DFT-LDA run on CaZn2GaAl (I-4m2, No. 119) (remark: doubtful: it includes the strain energy of another functional's geometry) finished: E_f = -0.3 eV atom⁻¹
optPBE-vdW run on Pt2ZnGa2 (P4/mbm, No. 127) (remark: doubtful: it includes the strain energy of another functional's geometry) finished: E_f = -0.4 eV atom⁻¹
r2SCAN meta-GGA run on Ba2Mg2AlGa (Imma) finished: E_f = -0.3 eV atom⁻¹
r2SCAN+rVV10 run on Sn2S3 (P2_1/m, No. 11), 2D sheet, 1-layer slab finished: E_f = -0.4 eV atom⁻¹
MACE-MPA-0 (machine-learned potential) run on Ir3RuO8 (Immm) finished: E_f = -1.0 eV atom⁻¹
DFT (PBEsol) run on Sc6In2N (Fm-3m, No. 225) finished: E_f = -0.8 eV atom⁻¹
MS-B86bl run on Mg4TeSeCl4 (C2/m, No. 12) (remark: doubtful: it includes the strain energy of another functional's geometry) finished: E_f = -1.4 eV atom⁻¹
PET-MAD-S 1.6 (machine-learned potential) run on HfTiPd4Al2 (P-6m2, No. 187) finished: E_f = -0.8 eV atom⁻¹
optPBE-vdW run on ZrTaSi2C4 (P1, No. 1) (remark: doubtful: it includes the strain energy of another functional's geometry) finished: E_f = -0.1 eV atom⁻¹
MS-B86bl run on Mn5Fe2 (C2/c, No. 15) (remark: doubtful: it includes the strain energy of another functional's geometry) finished: E_f = 0.2 eV atom⁻¹
r2SCAN meta-GGA run on IrRhAl4 (C2/m, No. 12) finished: E_f = -0.8 eV atom⁻¹
PET-OMat-S (machine-learned potential) run on Ti6V6Mn2Cu (Fmmm, No. 69) finished: E_f = -0.1 eV atom⁻¹